Calculated properties

According to DFT-PBEsol, the (11-20) surface of MgCd4S2Te3 (space group R3m) (6.6 Å film) has a calculated lowest direct bandgap of 1.638 eV.